SiO2 on Si(001), O atom (bonded to 2 Si at 1.60 to 1.63 Å with an angle of 158°; 3.5 Å from the defect's centre; 1.0 Å into the Si from the interface) at a Si dangling bond (backed by three Si, a model of the Pb1 centre) with added O (charge 0; spin moment 1 μB; 0.6 Å into the Si from the interface) in a stack; r²SCAN ΔSCF on HSE06 geometries (remark: atoms' shifts narrowly missed their lab check; one small model of the interface; the mean of any spin-split line; the defect has rebonded away from its first site; includes this model's interface dipole); O 1s CLS vs. mean BE inside defect-free a-SiO2: -1.49 eV